When the gas-phase reaction Sb(tBu)3 → SbH(tBu)2 + Me2C=CH2 is calculated with PBE0-D3(BJ) (remark: not checked against measurements), the ΔrH(298 K) is 74.8 kJ/mol and the reaction entropy at 298 K and 1 bar is 203 J/(mol K).